r²SCAN predicts that Ce₄Tm₁₁S₂₂ (space group C2/m) has an average Bader volume per Ce atom of 19.9 Å^3, an average Bader volume per Tm atom of 14.5 Å^3 and an average Bader volume per S atom of 28.2 Å^3.